Computed values

Q: What does HSE06 ΔSCF on r2SCAN+rVV10 geometries give for an O atom (in Cl2MoO2; bonded to Mo, and to Si of the surface) of reacted MoO2Cl2 (inserted into a surface Si-Si bond) on Si(100)-(2×1):H,OH with one of each on every dimer and all OH along the same edge of the row (at a coverage of 0.85/nm²) (remark: not checked against measurements; other products may be lower; less sure, as electrons probably drifted into a level that the hole pulls down)?
A: The O 1s BE shift (reference: O attached to Mo in MoO2Cl2 vapor) is -2.66 eV.

Task: estimate the r2SCAN+rVV10 result for SiH3(NiPr2) adsorbed at the bare (0001) face of α-Al2O3 (molecularly adsorbed at 0.73 per nm²) (remark: at best metastable, as a reacted form is lower in r2SCAN+rVV10).
Answer: deformation energy of the substrate 0.47 eV, adsorbate distortion energy 0.51 eV, interaction energy of the deformed adsorbate and surface -2.90 eV and dispersion component of the adsorption energy from the nonlocal correlation functional -0.60 eV

Q: What does rev-vdW-DF2 give for the reaction MoCp(CO)2(NO)* → MoCp(CO)2* + NO* on Mo(110) (remark: this method puts whole depositions too far uphill)?
A: The ΔrE for separately adsorbed species is -0.37 eV.

Q: What does r2SCAN+rVV10 give for rutile-structured TiO2 with 2 aluminum substituted for titanium and 1 missing oxygen atom per 8 formula units ((001) epilayer, +2% biaxial strain, most stable atomic arrangement identified, sp. gr. Cm) (remark: not checked against measurements)?
A: The ECN of Ti is 5.3, the Δr_max(Ti) from the ideal site is 0.46 Å and the Δr_max(O) from the ideal site is 0.28 Å.

Q: What does B2GP-PLYP-D3(BJ)//ωB97X-D3(BJ) give for the gas-phase dissociative electron attachment e⁻ + PEt → P⁻ + C2H5 (remark: not checked against measurements)?
A: The 0 K thermochemical limit for the reaction is 1.88 eV.

Task: estimate the transition-state theory on r2SCAN+rVV10 result for the reaction N-H* + ZnEt2 → N-ZnEt* + C2H6 (first ligand exchange) on β-Si3N4(0001), surface coverage 6.0 NH2 nm⁻² and 6.0 NH nm⁻² (1.50 nm² surface cell) (remark: this method missed its lab check on barriers).
Answer: log10 of the rate coefficient in s⁻¹ for crossing the barrier out of the adsorbed state at 300 °C 2.3 and log10 of the rate coefficient in s⁻¹ for crossing the barrier out of the adsorbed state at 400 °C 3.9

Task: estimate the harmonic transition-state theory on optB88-vdW//rev-vdW-DF2 result for the elementary step Al(CH3)2Cl* → Al(CH3)2* + Cl* on the Al-terminated (001) surface of θ-phase CuAl2 at a preadsorbed Cu coverage of 21.9 nm⁻² (surface cell area 1.46 nm²) (remark: the same calculation in rev-vdW-DF2 missed its lab check on clean surfaces' barriers; the layer has a lower arrangement that the search missed; the barrier may be too high, as the path starts above the reactants' lowest state; the surface itself rearranges; counts from the reactant's rearranged layer; the top may be too high, as its layer is in a higher form than the reactant's; the layer is metastable).
Answer: log10 of the fraction of gas-phase collisions with the surface that lead to reaction at 300 °C -0.3

Q: What does PBEsol + Kubo-Greenwood give for carbon atoms inserted at random interstitial positions in NiSi [Pnma, No. 62] (12.0 per 100 host sites, initial site from a DFT search, static lattice, directionally averaged) (remark: not checked against measurements; the interstitials may not be on their most stable site; another site could change it twofold or more; a cell changed shape, which a film might not allow; not fully relaxed)?
A: The residual resistivity ρ0 is 189 μΩ cm and the ρ_res/c (c = defect concentration) is 16 μΩ cm per % of sites.

Q: What does HSE06 give for nitrogen substituting for oxygen in amorphous indium gallium zinc oxide (In:Ga:Zn = 3:2:1) (O site, original bond lengths Ga–O 1.88 Å, Zn–O 1.98 Å, In–O 2.36 and 2.58 Å) (remark: a learned potential made the glass; not checked against measurements, and a related check on crystals missed; the RPA puts such levels lower in energy; one site in one model)?
A: The (−/+) thermodynamic transition level below the conduction band edge is 0.96 eV.

Task: estimate the PBEsol result for the Σ33(441)[1-10] symmetric tilt GB in bcc W (remark: not checked against measurements).
Answer: work of separation into two free surfaces 5.15 J/m2

Q: What does r2SCAN+rVV10//rev-vdW-DF2 give for Rh(cod)Cp adsorbed on Rh(111) (cod: 1,5-cyclooctadiene) (remark: the same calculation in rev-vdW-DF2 missed its lab check on binding energies; the slab's lower magnetic state isn't used)?
A: The G_ads (harmonic), 10 Pa, 200 °C is -0.58 eV, the G_ads (harmonic), 10 Pa, 300 °C is -0.30 eV and the G_ads (harmonic), 10 Pa, 400 °C is -0.02 eV.

Q: What does r²SCAN give for an O atom (bonded to 1 In, 1 Ga and 1 Zn; to 1 In, 1 Ga and 2 Zn without the defect; 2.91 Å from the defect) at an O vacancy holding one H (charge +1; as H on metal; the missing O was bonded to 2 Ga and 2 Zn; nearest metals Ga at 1.8 Å, Ga at 1.9 Å, Zn at 2.6 Å, Zn at 3.3 Å and Zn at 3.6 Å) in low-density amorphous InGaZnO4 (5.24 g/cm³) (remark: such values missed their lab check; a learned potential made the glass)?
A: The ¹⁷O quadrupolar coupling constant C_Q is 3.98 MHz and the EFG tensor asymmetry is 0.49.

Q: What does PBEsol (partly with r2SCAN force constants) + T-matrix and Boltzmann transport give for a silicon-for-phosphorus substitution (Si_P) in zincblende BP (-1 charge state, 1 × 10²⁰ defects per cm³, excluding phonon scattering by free carriers) (remark: the same calculation in r2SCAN missed its lab check on dopants that give free carriers; the change in the bonds probably reaches beyond the atoms calculated)?
A: The average phonon-defect scattering rate at 1.5 THz due to force-constant changes only is 0.0018 ns⁻¹, the average phonon-defect scattering rate at 2 THz due to force-constant changes only is 0.0057 ns⁻¹, the average phonon-defect scattering rate at 3 THz due to force-constant changes only is 0.030 ns⁻¹, the average phonon-defect scattering rate at 4 THz due to force-constant changes only is 0.11 ns⁻¹, the average phonon-defect scattering rate at 6 THz due to force-constant changes only is 2.1 ns⁻¹ and the average phonon-defect scattering rate at 8 THz due to force-constant changes only is 12 ns⁻¹.

Task: estimate the PW6B95-D3(BJ)//ωB97X-D3(BJ) result for the reactant complex of the gas-phase ligand exchange Rh(C2H4)2(acac) + BH3 → RhH(C2H4)2 + BH2OC(CH3)(CHC(CH3)(O)) (singlet; acac: acetylacetonate) (remark: not checked against measurements).
Answer: H_rel (298 K, separated reactants as zero) -67.4 kJ/mol

Q: What does B2GP-PLYP-D3(BJ)//ωB97X-D3(BJ) give for the gas-phase ion-pair formation e⁻ + GePhCl3 → GePhCl2⁺ + Cl⁻ + e⁻ (remark: not checked against measurements)?
A: The 0 K thermochemical limit for the reaction is 7.60 eV.

Task: estimate the r2SCAN+rVV10//rev-vdW-DF2 result for the reaction Ti(cyclo[CCHCHCHCHCH])(C6H6)* → Ti(C6H6)* + cyclo[CCHCHCHCHCH]* on Si-terminated C49-TiSi2(021) (axes a < c < b) (remark: this method puts whole depositions too far uphill).
Answer: ΔrE for separately adsorbed species -1.19 eV

Q: What does r2SCAN+rVV10 give for rutile-structured TiO2 with 2 aluminum substituted for titanium and 1 missing oxygen atom per 16 formula units (epitaxial (110) film at 50% of the coherent strain on IrO2, lowest in energy of the configurations tested, space group Cm, referred to ideal rutile axes, a ≤ b) (remark: not checked against measurements; the rutile cell can't hold a distortion that may lower it; for one orientation of the dopants; undoped rutile TiO2 comes out much too soft; includes local shifts around the defects)?
A: The mean Ti polar displacement ⟨ua⟩ is 0.039 Å, the average polar displacement of Ti along b is 0.039 Å and the average polar displacement of Ti along c is 0.078 Å.

Q: What does HSE06 on r2SCAN geometries give for an O atom (bonded to 3 In; 3.99 Å from the defect) at an O vacancy (charge +2; the missing O was bonded to 4 In; nearest metals In at 2.0 Å, In at 2.2 Å, In at 2.3 Å, In at 3.0 Å and Ga at 3.2 Å) in indium gallium oxide (amorphous, 3 In per 1 Ga) (remark: such values missed their lab check; a learned potential made the glass)?
A: The ¹⁷O quadrupolar coupling constant C_Q is 4.23 MHz.

Task: estimate the HSE06 result for an iridium-for-zirconium substitution (Ir_Zr) in t-ZrO2.
Answer: Ir–O nearest-neighbour bond length for charge +1 1.86 Å, Ir off-site displacement, q = +1 0.39 Å, Ir–O nearest-neighbour bond length for charge 0 1.95 Å, Ir off-site displacement, q = 0 0.35 Å, Ir–O nearest-neighbour bond length for charge -1 2.02 Å and Ir off-site displacement, q = -1 0.43 Å

Q: What does r2SCAN+rVV10 give for Br2 adsorbed on bare anatase TiO2(101) (coverage 0.86 per nm², intact)?
A: The deformation energy of the substrate is 0.03 eV, the adsorbate distortion energy is 0.00 eV, the interaction energy of the deformed adsorbate and surface is -0.55 eV, the dispersion component of the adsorption energy from the nonlocal correlation functional is -0.23 eV, the change in zero-point energy upon adsorption is 0.01 eV and the maximum adsorbate vibrational wavenumber (harmonic approximation) is 323 cm⁻¹.

Q: What does PBE0-D3(BJ) give for the gas-phase reaction RuCpEt(CO)2 + NH3 → RuEt(NH2)(CO)2 + CpH (remark: not checked against measurements)?
A: The reaction enthalpy ΔHr at T = 298 K is 196.4 kJ/mol and the ΔS of reaction at T = 298 K and p = 1 bar is 34 J/(mol K).

Task: estimate the rev-vdW-DF2 result for a 5-atom Ag cluster on the bare GaAs(110) surface (best structure from the search, no reaction with the substrate) (remark: the same calculation in r2SCAN+rVV10 missed its lab check; the flat form isn't level).
Answer: energy released per atom when isolated adatoms aggregate into the cluster (positive if exothermic) 0.46 eV, energy cost of splitting off one atom as an isolated adatom 0.33 eV, E_f/atom, referenced to the bulk metal 0.70 eV, cohesive energy per atom of the adsorbed cluster, including its bonding to the surface, vs. free atoms (positive = bound) 2.07 eV and fragmentation energy into adsorbed clusters of 3 and 2 atoms 0.15 eV

Task: estimate the LAK on r2SCAN geometries result for a Ga atom (bonded to 4 O; 3.06 Å from the defect) (the lower in coupling of 2 such) at interstitial H (charge +1; as a hydroxyl; nearest metals Ga at 2.4 Å, Ga at 2.4 Å, Zn at 2.4 Å, Ga at 2.7 Å and Zn at 2.8 Å) in amorphous multicomponent oxide with In, Ga and Zn cations in a mole ratio of 1:2:1 (remark: such values missed their lab check; a learned potential made the glass).
Answer: ⁷¹Ga NMR quadrupolar coupling parameter C_Q 11.7 MHz

Task: estimate the scalar-relativistic MP2 result for an isolated pair of neutral Ga and Kr atoms (lowest electronic state found, relative to the separate atoms) (remark: not checked against measurements).
Answer: interaction energy at a separation of 2.4 Å 0.905 eV, interaction energy at a separation of 2.6 Å 0.447 eV, interaction energy at a separation of 2.8 Å 0.202 eV, interaction energy at a separation of 3 Å 0.075 eV and interaction energy at a separation of 3.25 Å 0.001 eV